Simulation summary

| Compound | System | Functional | Remark | Result |
|---|---|---|---|---|
| α-cristobalite SiO2(101) with 2.4 OSiMe3 and 2.4 OH per nm² | surface Si atom (bonded to O and 2 C, and to F of the adsorbate; 1.4 Å below the adsorbate-free surface's top heavy atom) beside reacted SF4 (split into CH3F3S (with CH3 from the slab, with no bond to the surface) and F (on Si)), coverage 0.61 per nm² | r2SCAN ΔSCF on r2SCAN+rVV10 geometries | its lab check passed, but had no case like this; one of several forms of this termination; other products may be lower | core-level Si 2p3/2 binding energy (from the vacuum level of the adsorbate-free surface, calibrated to one measured line) 106.81 eV; core-level Si 2p3/2 binding-energy shift (relative to the substrate's own line) -1.03 eV; initial-state part of the Si 2p3/2 shift (relative to the substrate's own line) -1.01 eV; final-state (screening) part of the Si 2p3/2 shift (relative to the substrate's own line) -0.02 eV |
| a-HfO₂ (6.7 OH/nm²) | Si atom (bonded to 3 Cl and Si) of intact adsorbed Si2Cl6, coverage = 0.84/nm2 | PBEsol ΔSCF on r2SCAN+rVV10 geometries | its lab check passed, but had no case like this; one small patch, and a learned potential made the glass; at best metastable, as a reacted form is lower | core-level Si 2p3/2 binding energy (from the vacuum level of the adsorbate-free surface, calibrated to one measured line) 106.36 eV |
| TaN(100) (cubic, clean, distorted) | Si atom (bonded to 3 H and N, and to N of the surface) of intact adsorbed SiH3(NiPr2), coverage = 0.65/nm2 | PBEsol ΔSCF on r2SCAN+rVV10 geometries | its lab check passed, but had no case like this; the thin slab distorts; the surface is metastable, as it has a lower form; the slab is probably too thin, so it may be 0.4 eV off; at best metastable, as a reacted form is lower | core-level Si 2p3/2 binding energy (from the Fermi level, calibrated to one measured line) 101.60 eV |
| clean (0001) surface of β-Si₃N₄ | surface Si atom (bonded to 3 N, and to As of the adsorbate; 0.3 Å below the adsorbate-free surface's top heavy atom) beside intact adsorbed AsH3, coverage = 0.67/nm2 | HSE06 ΔSCF on r2SCAN+rVV10 geometries | its lab check passed, but had no case like this; the surface is metastable, as it has a lower form; at best metastable, as a reacted form is lower | core-level Si 2p3/2 binding energy (from the vacuum level of the adsorbate-free surface, calibrated to one measured line) 106.83 eV; core-level Si 2p3/2 binding-energy shift (relative to the substrate's own line) 0.02 eV |
| bare GaN(10-10) | Si atom (bonded to 4 F, and to N of the surface) of intact adsorbed SiF4, coverage 1.01 per nm² | HSE06 ΔSCF on r2SCAN+rVV10 geometries | its lab check passed, but had no case like this; partly dissociated, with a bond stretched by over 18% | core-level Si 2p3/2 binding energy (from the vacuum level of the adsorbate-free surface, calibrated to one measured line) 108.67 eV |
| AlN(0001) surface with 3/4 of the topmost Al atoms terminated by OH and the remaining 1/4 by H₂O | Si atom (in ClH2Si; bonded to 2 H and Cl, and to O of the surface) of reacted SiH2Cl2 (split into ClH2Si (on O) and Cl (with no bond to the surface)), coverage = 1.00/nm2 | r2SCAN ΔSCF on r2SCAN+rVV10 geometries | its lab check passed, but had no case like this; the slab has an unscreened polarization field; the surface is metastable, as it has a lower form; the slab's own field lowers the top's lines by roughly 0.55 eV against the substrate's; other products may be lower | core-level Si 2p3/2 binding energy (from the vacuum level of the adsorbate-free surface, calibrated to one measured line) 106.39 eV |
| bare (010) surface of NiSi (space group Pnma, b < a and b < c) | surface Si atom (bonded to 4 Ni and Si, and to N of the adsorbate; 0.1 Å above the adsorbate-free surface's top heavy atom; one of 2 alike) beside intact adsorbed ZrCp(NMe2)3, coverage = 0.44/nm2 | r2SCAN ΔSCF on r2SCAN+rVV10 geometries | its lab check passed, but had no case like this; the thin slab distorts; the surface is metastable, as it has a lower form; partly dissociated, with a bond stretched by over 18% | core-level Si 2p3/2 binding energy (from the Fermi level, calibrated to one measured line) 99.72 eV; core-level Si 2p3/2 binding-energy shift (relative to the substrate's own line) 0.15 eV; initial-state part of the Si 2p3/2 shift (relative to the substrate's own line) 0.05 eV; final-state (screening) part of the Si 2p3/2 shift (relative to the substrate's own line) 0.10 eV |
| pristine C54 TiSi₂(001) | surface Si atom (bonded to 2 Si and 4 Ti, and to S of the adsorbate; level with the adsorbate-free surface's top heavy atom) beside intact adsorbed SO2, coverage = 0.64/nm2 | PBEsol ΔSCF on r2SCAN+rVV10 geometries | its lab check passed, but had no case like this; the thin slab distorts; the surface is metastable, as it has a lower form; at best metastable, as a reacted form is lower | core-level Si 2p3/2 binding energy (from the Fermi level, calibrated to one measured line) 99.55 eV; core-level Si 2p3/2 binding-energy shift (relative to the substrate's own line) 0.39 eV |